According to HSE06 hybrid DFT, CaZrBi₂ intermetallic (R3̄m, No. 166) has a computed band gap with SOC of 0.00 eV.

According to r²SCAN+rVV10, WMo₃Te₂S₆ (P6̄m2, No. 187) has a computed band gap with SOC of 0.00 eV.

At the HSE06 hybrid DFT level, Sn₃Te (tin telluride) (P4/mmm, No. 123) shows a computed band gap with SOC of 0.00 eV.

According to r2SCAN meta-GGA, Y₅Zn₂Sn intermetallic (I4/mcm, No. 140) has a computed band gap with SOC of 0.00 eV.

At the r2SCAN meta-GGA level, Au₅AlBi intermetallic (P4/mmm, No. 123) shows a computed band gap with SOC of 0.00 eV.

At the HSE06 hybrid DFT level, Au₂SiS₃ (Pnnm, No. 58) shows a computed band gap with SOC of 1.94 eV and a computed smallest same-k valence-to-conduction gap with SOC of 1.96 eV.

According to r2SCAN meta-GGA, Pd₈Pt₂In intermetallic (C2/m, No. 12) has a computed band gap with SOC of 0.00 eV.

According to r2SCAN meta-GGA, L12 LuPt3 (Pm-3m) has a computed band gap with SOC of 0.00 eV.

According to HSE06 hybrid DFT, IrO3 (R-3c) has a computed band gap with SOC of 0.00 eV.

At the r2SCAN meta-GGA level, WNiRhIr intermetallic (I4̄m2, No. 119) shows a computed band gap with SOC of 0.00 eV.

At the r2SCAN meta-GGA level, LaAu₂GaGe (lanthanum gold gallium germanide) (P4/nmm, No. 129) shows a computed band gap with SOC of 0.00 eV.

According to HSE06 hybrid DFT, SrAuSbSe₃ (P2₁/m, No. 11) has a computed band gap with SOC of 0.00 eV.